We ran r2SCAN+rVV10 on the (111) surface of K2Te3 (space group Cmc21) and found that its specific surface energy is 0.29 J m-2.
We ran DFT-PBEsol on magnesium vanadium boride (MgVB<sub>4</sub>) (space group P6/mmm, #191) and found that its mean atomic volume is 8.6 Å³/atom.
When Mo3Al2C (space group P4132) is calculated with r2SCAN, intrinsic part, bands filled at 300 K, the σ<sub>SH</sub> (r2SCAN, spin ∥ spin current) is 0 ħ/e S/cm and the spin-Hall conductivity (SHC) at the r²SCAN level is -226 ħ/e S/cm.
We ran TASK on potassium cadmium oxide (K<sub>4</sub>CdO<sub>3</sub>) (space group Cc, #9) and found that its calculated difference between the minimum direct gap and the fundamental gap with the TASK functional is 0.00 eV.